Calculated properties

| Formula | System | Functional | Remark | C_Q(¹¹⁵In) [MHz] | Quadrupolar asymmetry parameter ηQ |
|---|---|---|---|---|---|
| a-InGaZnO4 at a low density of 5.53 g/cm³ | In atom (bonded to 6 O; 3.30 Å from the defect) at interstitial H (charge +1; as a hydroxyl; nearest metals In at 2.6 Å, In at 2.6 Å, Zn at 2.8 Å, Ga at 3.0 Å and Ga at 3.0 Å) | DFT-r2SCAN | such values missed their lab check, which had only other elements; a learned potential made the glass | -218 | 0.40 |